Calculated properties

- Si₂S₃O (No. 5): HSE06 theoretical band gap 4.52 eV
- CdS (No. 186), at 10 GPa: r2SCAN theoretical band gap 1.83 eV; vs experiment: CdS (phase not stated) at ambient pressure: band gap = 2.4 eV (bulk crystal)